{"compound": "β-(Al0.25Ga0.75)2O3/β-(Al0.75Ga0.25)2O3 interface on β-(Al0.75Ga0.25)2O3(010)", "method": "a dielectric-dependent hybrid + SOC", "remark": "this method failed a lab check: barrier for holes", "valence band lineup (first layer measured from the second layer) [eV]": 0.240}
{"compound": "β-(In₀.₁₂₅Ga₀.₈₇₅)₂O₃/β-Al₁.₂₅In₀.₅Ga₀.₂₅O₃ interface on β-Al₀.₂₅Ga₁.₇₅O₃(2̄01)", "method": "a dielectric-dependent hybrid + SOC", "remark": "this method failed a lab check: barrier for holes", "valence band lineup (first layer measured from the second layer) [eV]": 0.0338}
{"compound": "Ca₀.₅Pb₀.₅TiO₃/NaSbO₃ interface on Sr₀.₅Ca₀.₅GeO₃(001)", "method": "a dielectric-dependent hybrid + SOC", "valence band lineup (first layer measured from the second layer) [eV]": 2.81, "calculated Eg(first layer) [eV]": 2.05, "calculated Eg(second layer) [eV]": 4.22}
{"compound": "AlAs0.4375P0.5625/MgS on GaAs(110)", "method": "HSE06 + SOC", "valence band lineup (first layer measured from the second layer) [eV]": 2.15, "calculated Eg(first layer) [eV]": 1.99, "calculated Eg(second layer) [eV]": 4.53}
{"compound": "β-(In0.125Ga0.875)2O3/β-Al0.25In0.25Ga1.5O3 interface on β-(In0.125Ga0.875)2O3(010)", "method": "a dielectric-dependent hybrid + SOC", "remark": "this method failed a lab check: barrier for holes", "valence band lineup (first layer measured from the second layer) [eV]": -0.0416}
{"compound": "β-Al₀.₇₅In₀.₂₅GaO₃/β-(Al₀.₃₇₅Ga₀.₆₂₅)₂O₃ interface on β-Ga₂O₃(2̄01)", "method": "a dielectric-dependent hybrid + SOC", "remark": "this method failed a lab check: barrier for holes", "valence band lineup (first layer measured from the second layer) [eV]": 0.159}
{"compound": "β-(Al₀.₂₅Ga₀.₇₅)₂O₃/β-Al₁.₅In₀.₂₅Ga₀.₂₅O₃ interface on β-AlGaO₃(001)", "method": "a dielectric-dependent hybrid + SOC", "remark": "this method failed a lab check: barrier for holes", "valence band lineup (first layer measured from the second layer) [eV]": 0.254}
{"compound": "CaSnO₃/AgNbO₃ interface on BaHf₀.₂₅Ti₀.₇₅O₃(001)", "method": "a dielectric-dependent hybrid + SOC", "valence band lineup (first layer measured from the second layer) [eV]": -1.50, "calculated Eg(first layer) [eV]": 4.60, "calculated Eg(second layer) [eV]": 2.21}
{"compound": "BiAl0.25Ga0.75O3/NaSbO3 on SrTiO3(001)", "method": "a dielectric-dependent hybrid + SOC", "valence band lineup (first layer measured from the second layer) [eV]": 1.67, "calculated Eg(first layer) [eV]": 3.01, "calculated Eg(second layer) [eV]": 3.31}
{"compound": "BaHf0.25Sn0.75O3/SrZr0.75Hf0.25O3 on BaHf0.25Sn0.75O3(001)", "method": "a dielectric-dependent hybrid + SOC", "valence band lineup (first layer measured from the second layer) [eV]": 0.0127, "calculated Eg(first layer) [eV]": 4.52, "calculated Eg(second layer) [eV]": 5.99}
{"compound": "GaAs/ZnMgSe (62.5% Zn) interface on GaAs(110)", "method": "HSE06 + SOC", "valence band lineup (first layer measured from the second layer) [eV]": 1.23, "calculated Eg(first layer) [eV]": 1.30, "calculated Eg(second layer) [eV]": 2.69}
{"compound": "PbHf₀.₂₅Ge₀.₇₅O₃/NaSbO₃ interface on LaAl₀.₅Ga₀.₅O₃(001)", "method": "a dielectric-dependent hybrid + SOC", "valence band lineup (first layer measured from the second layer) [eV]": 1.80, "calculated Eg(first layer) [eV]": 3.12, "calculated Eg(second layer) [eV]": 3.76}
{"compound": "Al0.375Ga0.625N/GaN on Al0.0625Ga0.9375N(0001)", "method": "HSE06 + SOC", "remark": "this method failed a lab check: barrier for holes", "valence band lineup (first layer measured from the second layer) [eV]": -0.254}
{"compound": "InP/Ge on In0.75Ga0.25P(110)", "lab value": "the interface of Ge with InP: valence band offset = 0.64 eV (in size, (110) face, amorphous Ge overlayer, photoemission)", "method": "HSE06 + SOC", "valence band lineup (first layer measured from the second layer) [eV]": -0.912, "calculated Eg(first layer) [eV]": 1.43, "calculated Eg(second layer) [eV]": 0.281}
{"compound": "LaInO₃/PbSnO₃ interface on PbSnO₃(001)", "method": "a dielectric-dependent hybrid + SOC", "valence band lineup (first layer measured from the second layer) [eV]": -0.495, "calculated Eg(first layer) [eV]": 4.86, "calculated Eg(second layer) [eV]": 3.00}
{"compound": "GaN/AlGaN (87.5% Al) interface on Al₀.₁₈₇₅Ga₀.₈₁₂₅N(0001)", "method": "HSE06 + SOC", "remark": "this method failed a lab check: barrier for holes", "valence band lineup (first layer measured from the second layer) [eV]": 0.531}
{"compound": "β-Al0.25Ga1.75O3/β-AlGaO3 on β-Al0.25Ga1.75O3(010)", "method": "a dielectric-dependent hybrid + SOC", "remark": "this method failed a lab check: barrier for holes", "valence band lineup (first layer measured from the second layer) [eV]": 0.0443}
{"compound": "InAlP (68.75% In)/MgS interface on Ge(110)", "method": "HSE06 + SOC", "valence band lineup (first layer measured from the second layer) [eV]": 2.16, "calculated Eg(first layer) [eV]": 2.00, "calculated Eg(second layer) [eV]": 4.53}
{"compound": "GaN/AlGaN (37.5% Al) interface on GaN(0001)", "method": "HSE06 + SOC", "remark": "this method failed a lab check: barrier for holes", "valence band lineup (first layer measured from the second layer) [eV]": 0.242}
{"compound": "ZnO/MgZnO (37.5% Mg) interface on GaN(101̄0)", "method": "HSE06 + SOC", "remark": "this method failed a lab check: barrier for holes", "valence band lineup (first layer measured from the second layer) [eV]": 0.374}
{"compound": "ZnSTe (50% Te)/InAlP (62.5% In) interface on GaAs₀.₇₁P₀.₂₉(110)", "method": "HSE06 + SOC", "valence band lineup (first layer measured from the second layer) [eV]": 0.114, "calculated Eg(first layer) [eV]": 2.21, "calculated Eg(second layer) [eV]": 1.87}
{"compound": "In₀.₆₂₅Al₀.₀₆₂₅Ga₀.₃₁₂₅As/InAlP (56.25% In) interface on InP(001)", "method": "HSE06 + SOC", "valence band lineup (first layer measured from the second layer) [eV]": 0.522, "calculated Eg(first layer) [eV]": 0.630}
{"compound": "GeSn (12.5% Sn)/Si interface on Si₀.₃₇₅Ge₀.₆₂₅(110)", "method": "HSE06 + SOC", "valence band lineup (first layer measured from the second layer) [eV]": 1.01, "calculated Eg(second layer) [eV]": 0.937}
{"compound": "CaSnO3/AgNbO3 on KTaO3(001)", "method": "a dielectric-dependent hybrid + SOC", "valence band lineup (first layer measured from the second layer) [eV]": -1.50, "calculated Eg(first layer) [eV]": 4.83, "calculated Eg(second layer) [eV]": 2.24}
{"compound": "β-Al0.25In0.25Ga1.5O3/β-Al1.5Ga0.5O3 on β-Al0.5Ga1.5O3(010)", "method": "a dielectric-dependent hybrid + SOC", "remark": "this method failed a lab check: barrier for holes", "valence band lineup (first layer measured from the second layer) [eV]": 0.161}
{"compound": "AlAs0.0625P0.9375/Si0.125Ge0.875 on GaAs0.8125P0.1875(110)", "method": "HSE06 + SOC", "valence band lineup (first layer measured from the second layer) [eV]": -1.53, "calculated Eg(first layer) [eV]": 2.06, "calculated Eg(second layer) [eV]": 0.854}
{"compound": "K₀.₅Na₀.₅Ta₀.₅Sb₀.₅O₃/PbTiO₃ interface on KNb₀.₅Sb₀.₅O₃(001)", "method": "a dielectric-dependent hybrid + SOC", "valence band lineup (first layer measured from the second layer) [eV]": -1.58, "calculated Eg(first layer) [eV]": 5.19, "calculated Eg(second layer) [eV]": 2.38}
{"compound": "AlGaN (12.5% Al)/AlGaN (68.75% Al) interface on GaN(101̄0)", "method": "HSE06 + SOC", "remark": "this method failed a lab check: barrier for holes", "valence band lineup (first layer measured from the second layer) [eV]": 0.289}
{"compound": "MgZnO (12.5% Mg)/ZnO interface on Cd₀.₂₅Zn₀.₇₅O(0001)", "method": "HSE06 + SOC", "remark": "this method failed a lab check: barrier for holes", "valence band lineup (first layer measured from the second layer) [eV]": -0.0972}
{"compound": "AlGaN (18.75% Al)/AlGaN (31.25% Al) interface on Al₀.₁₈₇₅Ga₀.₈₁₂₅N(0001)", "method": "HSE06 + SOC", "remark": "this method failed a lab check: barrier for holes", "valence band lineup (first layer measured from the second layer) [eV]": 0.120}
{"compound": "In₀.₃₁₂₅Ga₀.₆₈₇₅As₀.₃₁₂₅Sb₀.₆₈₇₅/AlAsSb (87.5% Sb) interface on GaSb(001)", "method": "HSE06 + SOC", "valence band lineup (first layer measured from the second layer) [eV]": 0.397, "calculated Eg(second layer) [eV]": 1.51}